With r2SCAN+rVV10//rev-vdW-DF2, we obtain for adsorbed CH$_3$C on the (10$\bar{1}$1) surface of ruthenium (lateral cell area: 0.93 nm²) an adsorbate formation energy averaged over the layer, 1.1 nm⁻², with chemical potentials set by CH$_4$(g) and H$_2$(g) of 0.49 eV, an adsorbate formation energy averaged over the layer, 3.2 nm⁻², with chemical potentials set by CH$_4$(g) and H$_2$(g) of 0.55 eV, an adsorbate formation energy averaged over the layer, 4.3 nm⁻², with chemical potentials set by CH$_4$(g) and H$_2$(g) of 0.65 eV, an adsorbate formation energy averaged over the layer, 5.4 nm⁻², with chemical potentials set by CH$_4$(g) and H$_2$(g) of 0.74 eV, an adsorbate formation energy averaged over the layer, 6.5 nm⁻², with chemical potentials set by CH$_4$(g) and H$_2$(g) of 0.82 eV and an adsorbate formation energy averaged over the layer, 7.6 nm⁻², with chemical potentials set by CH$_4$(g) and H$_2$(g) of 0.88 eV. With rev-vdW-DF2, we obtain for adsorbed (CH$_3$)$_3$CN on the (110) surface of molybdenum (lateral cell area: 1.75 nm²) (remark: not checked against measurements) an adlayer energy of formation normalized per adsorbate, 0.6 adsorbates per nm², reference gases CH$_4$, NH$_3$ and H$_2$ of 0.67 eV, an adlayer energy of formation normalized per adsorbate, 1.1 adsorbates per nm², reference gases CH$_4$, NH$_3$ and H$_2$ of 0.64 eV, an adlayer energy of formation normalized per adsorbate, 1.7 adsorbates per nm², reference gases CH$_4$, NH$_3$ and H$_2$ of 0.63 eV, an adlayer energy of formation normalized per adsorbate, 2.3 adsorbates per nm², reference gases CH$_4$, NH$_3$ and H$_2$ of 0.61 eV, an adlayer energy of formation normalized per adsorbate, 2.9 adsorbates per nm², reference gases CH$_4$, NH$_3$ and H$_2$ of 0.76 eV and an adlayer energy of formation normalized per adsorbate, 3.4 adsorbates per nm², reference gases CH$_4$, NH$_3$ and H$_2$ of 0.96 eV. With RPBE//rev-vdW-DF2, we obtain for adsorbed NH$_2$ on the Si-terminated (112) surface of tetragonal MoSi$_2$ (lateral cell area: 1.24 nm²) (remark: not checked against measurements; the surface itself rearranges; at best metastable in rev-vdW-DF2) an adsorbate formation energy averaged over the layer, 16.9 nm⁻², with chemical potentials set by NH$_3$(g) and H$_2$(g) of 0.51 eV and an adsorbate formation energy averaged over the layer, 17.7 nm⁻², with chemical potentials set by NH$_3$(g) and H$_2$(g) of 0.63 eV. Calculations on a layer of SiF adsorbed on the silicon-terminated (021) face of C49-TiSi$_2$ (indexed with a < c < b) (lateral cell area: 1.36 nm²) with rev-vdW-DF2 (remark: not checked against measurements; the surface itself rearranges) yield an adlayer energy of formation normalized per adsorbate, 5.9 adsorbates per nm², reference gases HF, SiH$_4$ and H$_2$ of -1.48 eV, an adlayer energy of formation normalized per adsorbate, 7.4 adsorbates per nm², reference gases HF, SiH$_4$ and H$_2$ of -1.44 eV and an adlayer energy of formation normalized per adsorbate, 9.6 adsorbates per nm², reference gases HF, SiH$_4$ and H$_2$ of -1.38 eV.